DFT results

Ti3Mg5 (space group I4/mmm, #139) | HISS | mean density of states in a window of roughly ±0.2 eV centred on EF: 0.743 states/eV per atom